{"formula": "TiMoMgC", "sg": "P6_3mc", "xc": "DFT (PBEsol)", "near-Fermi-level density of states (DOS, window half-width ≈ 0.2 eV) [states/eV per atom]": 0.653, "G_Hill [GPa]": 81.03, "VRH-averaged elastic modulus E [GPa]": 199.9, "single-crystal elastic constant C11 [GPa]": 274.9, "single-crystal elastic constant C12 [GPa]": 83.13, "single-crystal elastic constant C13 [GPa]": 53.95}
{"formula": "CsCl-type RhGa", "xc": "rSCAN", "near-Fermi-level density of states (DOS, window half-width ≈ 0.2 eV) [states/eV per atom]": 0.398, "⟨vF⟩ [10⁵ m/s]": 4.912}
{"formula": "Rh2Ga2Sn", "sg": "P-3m1", "xc": "vdW-DF3-opt1", "near-Fermi-level density of states (DOS, window half-width ≈ 0.2 eV) [states/eV per atom]": 0.564}
{"formula": "Zr3S3Se2Te", "sg": "P3m1", "xc": "sX-LDA", "near-Fermi-level density of states (DOS, window half-width ≈ 0.2 eV) [states/eV per atom]": 0.182}
{"formula": "AsSeO", "sg": "I4/mmm", "xc": "r2SCAN meta-GGA", "near-Fermi-level density of states (DOS, window half-width ≈ 0.2 eV) [states/eV per atom]": 0.087}
{"formula": "Mn2CoGe", "sg": "P4/mmm", "case": "+1.5% biaxial strain parallel to (001)", "xc": "HSE06 hybrid DFT", "remark": "doubtful: it relaxed to a cell whose proportions differ from the given one's by over 8%", "near-Fermi-level density of states (DOS, window half-width ≈ 0.2 eV) [states/eV per atom]": 0.285, "spin polarization near the Fermi level [%]": -9.69, "maximum local spin moment [μB]": 4.268, "strain energy Es [meV per atom]": 2.507, "mean in-plane stress σ∥ (positive = tensile) [GPa]": 1.896}
{"formula": "Mg6Ag2Ga", "sg": "P-3m1", "xc": "r2SCAN meta-GGA", "near-Fermi-level density of states (DOS, window half-width ≈ 0.2 eV) [states/eV per atom]": 0.274}
{"formula": "BaSrHgGe", "sg": "F-43m", "xc": "DFT (PBEsol)", "near-Fermi-level density of states (DOS, window half-width ≈ 0.2 eV) [states/eV per atom]": 0.097, "G_Hill [GPa]": 21.67, "VRH-averaged elastic modulus E [GPa]": 53.93, "single-crystal elastic constant C11 [GPa]": 61.23, "single-crystal elastic constant C12 [GPa]": 22.12, "single-crystal elastic constant C44 [GPa]": 23.20}
{"formula": "zirconium monogermanide (ZrGe)", "sg": "Pnma", "case": "-1.5% biaxial strain parallel to (001)", "xc": "r2SCAN meta-GGA", "near-Fermi-level density of states (DOS, window half-width ≈ 0.2 eV) [states/eV per atom]": 0.208, "strain energy Es [meV per atom]": 7.500, "mean in-plane stress σ∥ (positive = tensile) [GPa]": -4.356}
{"formula": "L12 Pt3In", "sg": "Pm-3m", "case": "+1.6% uniaxial strain along [110]", "xc": "HSE06 hybrid DFT", "near-Fermi-level density of states (DOS, window half-width ≈ 0.2 eV) [states/eV per atom]": 0.528, "⟨vF⟩ [10⁵ m/s]": 5.608}
{"formula": "HfPdMn", "sg": "I4mm", "xc": "DFT-LDA", "remark": "not the ground state", "near-Fermi-level density of states (DOS, window half-width ≈ 0.2 eV) [states/eV per atom]": 0.702, "⟨vF⟩ [10⁵ m/s]": 3.742, "spin polarization near the Fermi level [%]": -6.84, "maximum local spin moment [μB]": 3.101}
{"formula": "ZnMn2CrO6", "sg": "R3", "case": "+1.5% biaxial strain in (0001), no Poisson relaxation", "xc": "r2SCAN meta-GGA", "remark": "doubtful: the cell's symmetry or starting geometry may have kept it from a lower structure", "near-Fermi-level density of states (DOS, window half-width ≈ 0.2 eV) [states/eV per atom]": 0.211, "spin polarization near the Fermi level [%]": 100}
{"formula": "SnSbO4", "sg": "I-4m2", "xc": "DFT (PBEsol)", "near-Fermi-level density of states (DOS, window half-width ≈ 0.2 eV) [states/eV per atom]": 0.198}
{"formula": "TaNbRuCo3", "sg": "R3m", "case": "+2.4% biaxial strain in the (11-20) plane", "xc": "SCAN+rVV10", "near-Fermi-level density of states (DOS, window half-width ≈ 0.2 eV) [states/eV per atom]": 0.889, "spin polarization near the Fermi level [%]": 4.72, "maximum local spin moment [μB]": 1.524}
{"formula": "Ni4CoAl5", "sg": "P4/mmm", "xc": "DFT (PBEsol)", "near-Fermi-level density of states (DOS, window half-width ≈ 0.2 eV) [states/eV per atom]": 0.476, "G_Hill [GPa]": 75.81, "VRH-averaged elastic modulus E [GPa]": 199.1, "single-crystal elastic constant C11 [GPa]": 225.2, "single-crystal elastic constant C12 [GPa]": 152.1, "single-crystal elastic constant C13 [GPa]": 156.1}
{"formula": "tantalum disulphide (TaS2)", "sg": "R-3m", "xc": "r²SCAN+D3(BJ)", "near-Fermi-level density of states (DOS, window half-width ≈ 0.2 eV) [states/eV per atom]": 0.507}